compound  space group  system  method  remark  result
Tl2MnSnTe4  I-42m  (100) facet, 12.6 Å slab  HISS  not the ground state  magnetic moment 0.62 μB per atom
AuIn2  Fm-3m  -  optB88-vdW  -  density of states within about 0.4 eV of the Fermi energy 0.342 states/eV per atom
AlZrTaO6  P4_2nm  neutral tantalum vacancy defect, 36-atom simulation cell  r2SCAN+D3(BJ)-ATM  -  M_tot per cell 5 μ_B; maximum spin magnetic moment on a single atom 1.078 μ_B
ZrTi2Fe3  P4/mmm  (110) surface, 4.2 Å film  BEEF-vdW  doubtful  work function Φ 4.13 eV
CoNiSi2  Pmc21  -  r2SCAN meta-GGA  -  mean atomic volume 11.7 Å3/atom
SrScPt2In  I-4m2  zirconium dopant on a scandium site, substitution level 1/5  r2SCAN meta-GGA  -  density of states within about 0.4 eV of the Fermi energy 0.640 states/eV per atom
Cs2GeF2Br2Cl2  Fmmm  -  rMS-RPBEl  doubtful: it includes the strain energy of another functional's geometry  ΔE_f -1.68 eV atom⁻¹
ordered ZrSe0.5S0.5  Imma  -  SOGGA  -  mean atomic volume 18.3 Å3/atom